At the SCAN level, Ba3HfZr2O9 (Amm2) (on the lattice of Ba3HfTi2O9) shows a theoretical minimum direct energy gap of 3.952 eV.
At the PBEsol level, Zn4GeSiO8 (I-4) (uniaxial strain ∥ [001]: +0.75%) (remark: doubtful) shows a directionally averaged hole effective mass (harmonic mean) of 3.122 m0.
At the HSE06@PBE level, KLaZr2O6 (I-42m) (-2.4% biaxial strain parallel to (001)) shows a theoretical band gap of 5.90 eV.
At the MS2 level, CrB-type HfAl (Cmcm) shows a cell volume per atom of 18.6 Å3/atom.